With RPBE on rescaled r2SCAN geometries, we obtain for migration of the C interstitial in MoP (space group P-6m2) (remark: not checked against measurements) a migration barrier for diffusion within the (001) plane (without zero-point energy) of 1.07 eV and a migration barrier for diffusion within the (001) plane (with zero-point energy from r2SCAN) of 1.07 eV. With r2SCAN meta-GGA, we obtain for O migration by the interstitial mechanism in V2N (space group P-31m) (remark: not checked against measurements) a migration barrier for diffusion within the (001) plane (without zero-point energy) of 1.56 eV and a migration barrier for diffusion within the (001) plane (with zero-point energy) of 1.53 eV.